DFT results

We ran GGA-PBEsol on spinel CdGa2O4 [Fd-3m] (+1% biaxial strain in the (001) plane) (remark: without LO-TO splitting) and found that its highest zone-center phonon frequency is 688 cm-1.